Calculated properties

rutile vanadium(IV) oxide(100) slab [P4_2/mnm, No. 136], d_slab = 6.8 Å by GGA-PBEsol -> density of states N(E) averaged over approximately EF ± 0.2 eV 0.428 states/eV per atom, spin polarization ratio near the Fermi energy 74.59 %, maximum spin magnetic moment on a single atom 1.126 Bohr magnetons
ZrSi2-type hafnium disilicide by r²SCAN -> density of states N(E) averaged over approximately EF ± 0.2 eV 0.216 states/eV per atom
TaW, film, in (100) orientation,, ~10 Å thick by GGA-PBEsol -> density of states N(E) averaged over approximately EF ± 0.2 eV 1.238 states/eV per atom
HfWN2(11-20) slab [P-6m2, No. 187], d_slab = 7.3 Å by revPBE -> density of states N(E) averaged over approximately EF ± 0.2 eV 0.554 states/eV per atom
Co2ZrSi2(100) slab [I4/mmm, No. 139], d_slab = 7.4 Å by revPBE -> density of states N(E) averaged over approximately EF ± 0.2 eV 1.059 states/eV per atom
ThSb, (001) film, about 13 Å thick, with As for the outermost Sb by GGA-PBEsol -> density of states N(E) averaged over approximately EF ± 0.2 eV 0.827 states/eV per atom
KNiFeAs2 [I-4m2, No. 119] by GGA-PBE (remark: doubtful) -> density of states N(E) averaged over approximately EF ± 0.2 eV 0.503 states/eV per atom
body-centered cubic molybdenum(001) slab, d_slab = 9.4 Å by PW91 -> density of states N(E) averaged over approximately EF ± 0.2 eV 0.941 states/eV per atom
CoB (cobalt monoboride) [Pnma, No. 62], (001) slab, d_slab = 5.8 Å by GGA-PBEsol -> density of states N(E) averaged over approximately EF ± 0.2 eV 0.853 states/eV per atom
Hf4PdCd(100) slab [C2/m, No. 12], d_slab = 11.8 Å by r²SCAN -> density of states N(E) averaged over approximately EF ± 0.2 eV 1.286 states/eV per atom
Sc2VN3, film, in (10-10) orientation,, roughly 8 Å in thickness, corresponding to a {211} face of the cubic parent by r²SCAN -> density of states N(E) averaged over approximately EF ± 0.2 eV 0.412 states/eV per atom
CuGaO2 [R3m], sheet, 1 layer by DFT-LDA -> density of states N(E) averaged over approximately EF ± 0.2 eV 0.365 states/eV per atom
VCrAs2(010) slab [Pmc2_1, No. 26], d_slab = 6.2 Å by GGA-PBEsol -> density of states N(E) averaged over approximately EF ± 0.2 eV 0.918 states/eV per atom
ordered TiSi0.5Ge0.5(010) slab [C2/m, No. 12], d_slab = 7.3 Å by GGA-PBE -> density of states N(E) averaged over approximately EF ± 0.2 eV 0.832 states/eV per atom
Si2CGe [P3m1] by GGA-PBEsol -> density of states N(E) averaged over approximately EF ± 0.2 eV 0.260 states/eV per atom, mean carrier speed at the Fermi energy 5.763 10⁵ m/s
Ru2Ni2Cu(001) slab [C2/m, No. 12], d_slab = 5.4 Å by GGA-PBE -> density of states N(E) averaged over approximately EF ± 0.2 eV 2.210 states/eV per atom